DFT results

Compound; Space group; Method; Remark; E − E(C2/m ordering) [meV/atom]
YScN2; P2/m, #10; DFT (PBEsol); -; 26.44
ordered SrHf0.5Zr0.5O3; Pmna, #53; DFT (PBEsol); doubtful: it includes the strain energy of another functional's geometry; -0.182